First-principles data

Hf2Ti3NbN6 (space group C2/m), (131) surface by r2SCAN -> E$_{surf}$ 1.48 J/m^2
PbSc$_2$O$_2$ (103) (space group I4/mmm) by r2SCAN -> E$_{surf}$ 0.83 J/m^2
MgHfTeO6 (space group P42nm), (210) surface by r2SCAN (remark: may be polar) -> E$_{surf}$ 1.66 J/m^2
LiPtSbS$_3$ (031) (space group P2$_1$2$_1$2$_1$) by r2SCAN+rVV10 -> E$_{surf}$ 0.54 J/m^2
MgGa$_2$SiAs$_4$ (010) (space group Pmn2$_1$) by r2SCAN+rVV10 -> E$_{surf}$ 0.74 J/m^2
ZrTi2 (space group P6/mmm), (30-31) surface by r2SCAN -> E$_{surf}$ 1.98 J/m^2
Rb$_3$ReO$_5$ (10$\bar{1}$) (space group P$\bar{1}$) by r2SCAN -> E$_{surf}$ 0.25 J/m^2
Nb$_7$Bi (321) (space group Im$\bar{3}$m) by r2SCAN -> E$_{surf}$ 2.04 J/m^2